r²SCAN on HSE06 geometries gives S on O's site next to Ta on Hf's site in monoclinic HfO2 [P21/c] (charge 0, spin 1/2, on the O site with 3 Hf at a mean 2.08 Å, about C1 symmetry, nucleus: Hf with 7 O at 2.04 to 2.24 Å, 3.35 Å from the atom with the most spin) an integrated spin magnetization in the atom's Voronoi volume of 0.014 electrons.
r²SCAN on HSE06 geometries predicts that Ru on the Ge site (Ru$_\text{Ge}$) in tetragonal germanium dioxide (charge +1, spin 3/2, about D2h symmetry, nucleus: Ru with 6 O at 1.91 to 1.94 Å, part of the defect and with the most spin) has an integrated spin magnetization in the atom's Voronoi volume of 1.992 electrons.
PBEsol on HSE06 geometries predicts that Zn on the Si site (Zn$_\text{Si}$) in β-silicon carbide (3C polytype, charge 0, spin 1, about C3v symmetry, nucleus: Si with 4 C at 1.87 to 1.90 Å, 1.87 Å from the atom with the most spin, mean of 6 alike) has an integrated spin magnetization in the atom's Voronoi volume of 0.013 electrons.
hybrid DFT (HSE06) predicts that the complex formed by B on the Al site and Si on the Al site (B$_\text{Al}$–Si$_\text{Al}$) in wurtzite aluminum nitride [P6$_{3}$mc, No. 186] (charge 0, spin 1/2, about C1 symmetry, nucleus: Si with 4 N at 1.69 to 1.80 Å, part of the defect, 3.78 Å from the atom with the most spin) has an integrated spin magnetization in the atom's Voronoi volume of 0.001 electrons.
DD-PBE0 on HSE06 geometries gives the complex formed by a substitutional Sb dopant and a substitutional Te dopant (Sb$_\text{Si}$–Te$_\text{Si}$) in c-silicon (charge 0, spin 1/2, about C3v symmetry, nucleus: Si with 4 Si at 2.35 to 2.36 Å, 3.87 Å from the atom with the most spin, mean of 3 alike) (remark: the cell is far too small for this state) an integrated spin magnetization in the atom's Voronoi volume of 0.011 electrons.
DD-PBE0 on HSE06 geometries gives Au on the Ga site (Au$_\text{Ga}$) in cubic gallium arsenide (charge 0, spin 1, about C3v symmetry, nucleus: Au with 4 As at 2.47 to 2.53 Å, part of the defect and with the most spin) (remark: the ground state is unsure; sensitive to the k-mesh) an integrated spin magnetization in the atom's Voronoi volume of 0.300 electrons.
r²SCAN on HSE06 geometries predicts that the complex formed by Al on the La site and Y on the La site (Al$_\text{La}$–Y$_\text{La}$) in A-type lanthanum oxide (charge +1, spin 1/2, about C1 symmetry, nucleus: Y with 7 O at 2.25 to 2.61 Å, part of the defect, 2.47 Å from the atom with the most spin) (remark: a lower, rearranged state exists) has an integrated spin magnetization in the atom's Voronoi volume of -0.009 electrons.
PBEsol on HSE06 geometries predicts that the complex formed by a vacant In site and a H interstitial (Vac$_\text{In}$–H$_\text{i}$) in ZB indium phosphide (charge -1, spin 1/2, about Cs symmetry, nucleus: P with 4 In at 2.56 to 2.57 Å, 4.05 Å from the atom with the most spin) has an integrated spin magnetization in the atom's Voronoi volume of 0.045 electrons.
DD-PBE0 on HSE06 geometries predicts that the complex formed by a substitutional Ga dopant and a substitutional S dopant (Ga$_\text{Ge}$–S$_\text{Ge}$) in diamond-cubic germanium (at the measured lattice, charge 0, spin 1/2, about C3v symmetry, nucleus: Ge with 4 Ge at 2.45 Å, 7.94 Å from the atom with the most spin, mean of 6 alike) (remark: the cell is far too small for this state; sensitive to the k-mesh) has an integrated spin magnetization in the atom's Voronoi volume of 0.009 electrons.
PBEsol on HSE06 geometries gives the complex formed by Cl on the O site and Sc on the Zr site (Cl$_\text{O}$–Sc$_\text{Zr}$) in monoclinic zirconia (charge -1, spin 1/2, on the O site with 3 Zr at a mean 2.09 Å, about C1 symmetry, nucleus: Zr with 7 O at 2.05 to 2.30 Å, 3.29 Å from the atom with the most spin) an integrated spin magnetization in the atom's Voronoi volume of 0.034 electrons.
PBEsol on HSE06 geometries gives the complex formed by P on the Si site and Ti on the Si site (P$_\text{Si}$–Ti$_\text{Si}$) in β-silicon nitride [P6$_{3}$/m, No. 176] (charge -2, spin 1/2, about C1 symmetry, nucleus: Ti with 4 N at 1.93 to 1.99 Å, part of the defect and with the most spin) an integrated spin magnetization in the atom's Voronoi volume of 0.733 electrons.
PBEsol on HSE06 geometries predicts that Fe on Si's site in zinc-blende SiGe [F-43m] (an ordered alloy, charge -2, spin 2, about Td symmetry, nucleus: Fe with 4 Ge at 2.43 Å, part of the defect and with the most spin) (remark: a mean over unlike nuclei or directions) has an integrated spin magnetization in the atom's Voronoi volume of 3.232 electrons.
PBEsol on HSE06 geometries predicts that the complex formed by O on the P site and a vacant Ga site (O$_\text{P}$–Vac$_\text{Ga}$) in 3C-gallium phosphide (charge -1, spin 1/2, about C1 symmetry, nucleus: P with 4 Ga at 2.36 to 2.41 Å, 3.97 Å from the atom with the most spin) has an integrated spin magnetization in the atom's Voronoi volume of 0.040 electrons.
r²SCAN on HSE06 geometries predicts that Ti on the Y site (Ti$_\text{Y}$) in cubic yttrium oxide [Ia$\bar{3}$, No. 206] (charge +2, spin 1/2, on the Y site with 6 O at a mean 2.28 Å, about C1 symmetry, nucleus: Y with 6 O at 2.21 to 2.39 Å, 2.32 Å from the atom with the most spin) has an integrated spin magnetization in the atom's Voronoi volume of -0.008 electrons.
hybrid DFT (HSE06) predicts that Sc on the Si site (Sc$_\text{Si}$) in disilicon dinitride oxide (Si$_{2}$N$_{2}$O) [Cmc2$_{1}$, No. 36] (charge +1, spin 1, about C1 symmetry, nucleus: Si with 1 O at 1.61 Å and 3 N at 1.70 to 1.73 Å, 3.36 Å from the atom with the most spin) has an integrated spin magnetization in the atom's Voronoi volume of -0.003 electrons, a spin-up minus spin-down s occupation in the atom's PAW sphere of -0.003 electrons, a p-orbital spin population in the atom's PAW sphere of -0.009 electrons and an atomic d spin population ρ$_{d}$ (PAW sphere) of 0.003 electrons.
PBEsol on HSE06 geometries gives Si on Al's site next to Zn on Al's site in α-Al2O3 [R-3c] (charge -1, spin 1/2, about C1 symmetry, nucleus: Si with 3 O at 1.68 to 1.74 Å, part of the defect and with the most spin) (remark: this charge is never the stable one) an integrated spin magnetization in the atom's Voronoi volume of 0.451 electrons.
PBEsol on HSE06 geometries gives Os on the Ga site (Os$_\text{Ga}$) in wurtzite gallium nitride (charge 0, spin 1/2, about Cs symmetry, nucleus: Os with 4 N at 1.98 to 2.07 Å, part of the defect and with the most spin) an integrated spin magnetization in the atom's Voronoi volume of 0.518 electrons.
r²SCAN on HSE06 geometries gives the complex formed by La on the Hf site and P on the Si site (La$_\text{Hf}$–P$_\text{Si}$) in hafnium silicate (HfSiO$_{4}$) [I4$_{1}$/amd, No. 141] (charge +1, spin 1/2, about C2v symmetry, nucleus: Hf with 8 O at 2.08 to 2.34 Å, 2.15 Å from the atom with the most spin, mean of 2 alike) (remark: not a gapped ground state in this method) an integrated spin magnetization in the atom's Voronoi volume of -0.005 electrons.
r²SCAN on HSE06 geometries gives the complex formed by Sc on the Hf site and a H interstitial (Sc$_\text{Hf}$–H$_\text{i}$) in HZO (HfZrO$_{4}$) [Pc, No. 7] (polar orthorhombic phase, Hf and Zr in alternate (001) planes, charge -1, spin 1/2, about C1 symmetry, nucleus: Hf with 7 O at 2.04 to 2.28 Å and 1 H at 2.42 Å, 3.36 Å from the atom with the most spin) (remark: this charge is never the stable one) an integrated spin magnetization in the atom's Voronoi volume of 0.041 electrons.
PBEsol on HSE06 geometries predicts that the complex formed by Hf on the Si site and Sn on the Si site (Hf$_\text{Si}$–Sn$_\text{Si}$) in low quartz (silica) (charge +1, spin 1/2, about C1 symmetry, nucleus: Sn with 4 O at 1.90 to 2.01 Å, part of the defect, 2.01 Å from the atom with the most spin) has an integrated spin magnetization in the atom's Voronoi volume of -0.008 electrons.
DD-PBE0 on HSE06 geometries predicts that N on O's site next to N on O's site in rutile SnO2 [P42/mnm] (charge +2, spin 1, about C1 symmetry, nucleus: Sn with 6 O at 2.04 to 2.07 Å, 4.58 Å from the atom with the most spin) has an integrated spin magnetization in the atom's Voronoi volume of 0.000 electrons.
r²SCAN on HSE06 geometries gives As on C's site next to Be on C's site in C [Fd-3m] (charge 0, spin 1/2, about C3v symmetry, nucleus: C with 4 C at 1.53 to 1.54 Å, 6.2 Å from the atom with the most spin, mean of 3 alike) an integrated spin magnetization in the atom's Voronoi volume of 0.007 electrons.